Simulation summary

PBEsol run on BeCdSeTe [P3m1, trigonal] finished: unit cell dimension a = 4.105 angstrom, lattice constant c = 6.847 angstrom, crystal density = 5.452 g/cm3, mean nearest-neighbour (NN) spacing = 2.379 angstrom, average nearest-neighbor distance around Cd (CN = 4) = 2.650 angstrom